crystal	space group	method	result
Bi₂GaIn₆	C2/m, #12	r²SCAN+rVV10	Re(ε) at 633 nm -32; optical dielectric constant (imaginary part, 633 nm) 25
In₃Rh₂Ti₂Zr	Amm2, #38	DFT (r2SCAN)	position of the reflectivity dip 400 nm; reflectance R(λ_dip) 48 %
CaY2SnN	P4/mmm	DFT (r2SCAN)	number of 4d electrons per yttrium atom in filled states 2.0; mean energy of the filled yttrium 4d states measured from the Fermi level -2.73 eV; number of 5s electrons per tin atom in filled states 1.4; mean energy of the filled tin 5s states measured from the Fermi level -7.99 eV; number of 5p electrons per tin atom in filled states 3.5; mean energy of the filled tin 5p states measured from the Fermi level -2.58 eV
Ba2Ti2O5	P4/mmm	r²SCAN+U	calculated energy band gap 0.00 eV